Computed values

AgAuAl2O4 (space group P-6m2, no. 187) | SCAN | theoretical band gap: 0.57 eV
Fr3OI (space group P6_3/mmc, no. 194) | DFT-HSE06 | theoretical band gap: 2.34 eV
Cs4Cd2Se3S (space group Cm, no. 8) | DFT-HSE06 | theoretical band gap: 2.93 eV
In6P3AsSb2 (space group P3m1, no. 156) | vdW-DF-cx | theoretical band gap: 0.00 eV
BeCdSeTe (space group Pmm2, no. 25) | DFT (LDA) | theoretical band gap: 0.84 eV
NaLiCdSiS2Se2 (space group P1, no. 1) | HISS | theoretical band gap: 3.24 eV
CaPtP (space group I4_1md, no. 109) | DFT-PBEsol | theoretical band gap: 0.00 eV
C2F6O3 (space group P-1, no. 2) | DD-RSH-CAM | theoretical band gap: 13.16 eV
Ta2RuRh (space group Fm-3m, no. 225) | SG4 | theoretical band gap: 0.00 eV
Y2TeSe (space group P4mm, no. 99), cell parameters taken from In2TeSe | DFT-HSE06 | theoretical band gap: 0.00 eV
3R-MoS2 (space group R3m), +1.5% uniaxial strain along [11-20] | HSE06+D3(BJ) | theoretical band gap: 1.39 eV
tin dioxide (space group Pbca, no. 61), ε_biax = +1.5% in the (001) plane | DFT-HSE06 | theoretical band gap: 2.45 eV; vs lab value: unstrained SnO2 (rutile, P42/mnm): band gap 3.7 eV (0 K)
Ag2AuIn (space group P4/mmm, no. 123), cell parameters taken from Pd2AuIn | DFT-HSE06 | theoretical band gap: 0.00 eV
Li4TeS3 (space group P1) | DFT-r2SCAN | theoretical band gap: 1.60 eV
LaYO4 (space group Cm, no. 8), cell parameters taken from LuYO4 | r2SCAN0 | theoretical band gap: 6.71 eV
Cs3Li2Br5 (space group Imm2, no. 44) | r2SCANh+SOC | theoretical band gap: 5.60 eV